## 1T-zirconium ditelluride (P-3m1)
anisotropic Eliashberg theory in PBEsol results
Tc (aniso. Eliashberg): 0.3 K

## Rb2BiInBr6 (I4/m)
r2SCAN+rVV10 results
CBM effective mass: 0.22 mₑ

## CsVWO6 (P41)
r2SCAN, of the electrons alone, at long wavelengths results
refractive index (RI): 2.214
n_max − n_min: 0.198

## NaBO2 (P21/c)
r²SCAN results
E_form: -2.39 eV atom⁻¹
observed: NaBO2 (R-3c): formation enthalpy = -977 kJ/mol (298 K)

## Pb3O2(OH)2 (C2/c)
r2SCAN+rVV10 results
E_form: -1.19 eV atom⁻¹

## cubic perovskite cesium lead iodide
r²SCAN results
electronic contribution to the dielectric constant from r2SCAN: 5.39

## Rb2SiSb2 (Ibam)
r2SCAN+rVV10 results
E_form: -0.41 eV atom⁻¹

## Sr4Ti5P2O9 (P4/mbm), spin polarisation off
r²SCAN results
mass per unit volume: 4.82 g cm⁻³
cohesive energy of the solid: 6.05 eV atom⁻¹
density of states at the Fermi level: 0.316 per eV per atom

## Li2MgSiS4 (Pnma), anion: S
r²SCAN results
energy change on hydrolysis to give H2S: -1.04 eV per H₂O

## CsPb3Sn2 (P-3m1)
r2SCAN+rVV10, from the optical spectrum results
Drude plasma frequency: 5.08 eV

## ytterbium nickel borocarbide (I4/mmm)
r²SCAN results
room-temperature resistivity: 16.7 μΩ cm

## CuAlSn2P4 (I-4)
HSE results
calculated band gap Eg: 1.49 eV

## MgHfH4 (R-3m)
GGA-PBEsol results
PBEsol (∂P/∂T)_V at 300 K: 2.91 MPa/K

## SrNi2 (P6/mmm)
r²SCAN results
E_form: 0.07 eV atom⁻¹

## NaBrO3 (P213)
HSE results
calculated minimum direct energy gap: 6.35 eV

## RuAsP (P2/m)
r2SCAN+rVV10 results
frequency of the softest optical mode at the Brillouin-zone center: 161 cm⁻¹
highest phonon frequency at Γ with the non-analytical term correction: 449 cm⁻¹
mean wavenumber of the polar vibrational modes: 237 cm⁻¹

## Pd4Be3 (P4/mmm)
r²SCAN results
mass per unit volume: 8.86 g cm⁻³
energy above the convex hull of competing phases: 42 meV atom⁻¹
cohesive energy of the solid: 4.49 eV atom⁻¹
density of states at the Fermi level: 0.19 per eV per atom

## K2CuAs (Cmcm)
r²SCAN results
E_form: -0.46 eV atom⁻¹

## GeSe (Cmc21)
r2SCAN+rVV10 results
calculated Kane energy EP of the lowest direct interband transition: 0.14 eV

## fluorite-type PtGa2 (Fm-3m)
r²SCAN results
mass per unit volume: 10.61 g cm⁻³
density of states at the Fermi level: 0.36 per eV per atom

## LiB6C (Amm2), gap: G0W0, wavelength: 1550, thickness: 500
G0W0@r2SCAN results
calculated Eg (G0W0, target gap for shifting the spectrum): 2.41 eV

## Lu5Ir2 (C2/c)
r2SCAN+rVV10 results
E_form: -0.73 eV atom⁻¹

## ordered Sr3Mg0.5Cd0.5 (P4/mmm), wavelength: 633, thickness: 10
r2SCAN, for the best-conducting or the mean polarisation results
ħω_p of the lowest plasmon (most conductive polarisation or polarisation average): 8.09 eV

## ScTeI (P21/m)
HSE results
calculated band gap Eg: 1.95 eV

## Cs2NiVBr6 (Fm-3m)
r2SCAN+U+rVV10 results
largest site-resolved magnetic moment: 2.67 μ_B
saturation magnetization: 0.20 T
magnetic energy difference ΔE = E_other − EFM (lowest-energy other order): 13 meV per magnetic atom

## BeSnF4 (P21)
r²SCAN results
energy above the convex hull of competing phases: 7 meV atom⁻¹

## Na5BiMo4O16 (I41/a)
r²SCAN results
calculated band gap Eg: 3.78 eV

## Si2(CN2)N2 (Aea2)
r2SCAN+rVV10 with independent particles and HSE06's gap, at long wavelengths results
static birefringence Δn (IPA): 0.446
independent-particle refractive index in the long-wavelength limit: 1.83

## cesium zirconium iodide (P-3m1)
r2SCAN+rVV10 results
E_form: -1.45 eV atom⁻¹

## In3AlSe6 (P1)
at 0 K, r2SCAN+rVV10 results
maximum clamped Pockels coefficient r^S: 2.43 pm/V
highest clamped EO figure of merit n³r: 40.8 pm/V
constant-strain n³r normalised by the permittivity along the field for the most favourable direction: 3.20 pm/V

## LiBiO2 (Ibam)
r²SCAN results
mass per unit volume: 7.17 g cm⁻³
energy above the convex hull of competing phases: 6 meV atom⁻¹
cohesive energy of the solid: 3.98 eV atom⁻¹

## LaMg2Si2 (P4/mmm)
phonons alone in PBEsol, at 300 K results
electron mean free path at 300 K: 12.7 nm